Simulation summary

TiIr7 (211) surface (Fm-3m) by DFT-r2SCAN => surface formation energy 3.04 J/m2
Be26GeS27 (110) surface (F-43m) by DFT-r2SCAN => surface formation energy 0.52 J/m2
bixbyite neodymia (110) surface by DFT-r2SCAN => surface formation energy 1.15 J/m2
PtIn (C2/m), (101) surface by DFT-r2SCAN => surface formation energy 1.16 J/m2